seifertite (SiO2) (space group Pbcn)
functional: r²SCAN+D3(BJ)-ATM
mean electronic relative permittivity: 3.310
long-wavelength refractive index (mean over directions): 1.819
lab value: SiO2 (amorphous): electronic permittivity = 2.15 (high-frequency dielectric constant); SiO2 (amorphous, fused silica): refractive index = 1.484 (at 313.2 nm)

MgGa2GeO6 (space group R3, no. 146), lattice fixed to that of MgGa2SnO6
functional: EV93
mean electronic relative permittivity: 4.002
long-wavelength refractive index (mean over directions): 2.001
birefringence (extraordinary less ordinary index): -0.030